DFT results

- WPtCd [P4/nmm, No. 129], under biaxial strain of +1.5% in the (001) plane: hybrid DFT (HSE06) mean density of states in a window of roughly ±0.2 eV centred on E_F 0.397 states/eV per atom, ΔE vs. the undeformed cell 9.717 meV/atom, average of the two in-plane principal stresses (tension taken as positive) 5.678 GPa
- Sr₂Ag₃In [Cm, No. 8]: GAM mean atomic volume 30 Å³/atom